First-principles data

r²SCAN+rVV10 gives C14H14Cu2I2N4 (C2/c) a H 1s electron count per atom (filled states) of 0.7, an occupied H 1s band centre relative to the VBM of -6.93 eV, an I 5p electron count per atom (filled states) of 5.6 and an occupied I 5p band centre relative to the VBM of -2.32 eV.
r²SCAN+rVV10 gives C2H4CdIN5 (P21/c) a Cd 4d electron count per atom (filled states) of 10, an occupied Cd 4d band centre relative to the VBM of -7.73 eV, a C 2p electron count per atom (filled states) of 1.9, an occupied C 2p band centre relative to the VBM of -6.70 eV, a N 2p electron count per atom (filled states) of 3.9 and an occupied N 2p band centre relative to the VBM of -5.33 eV.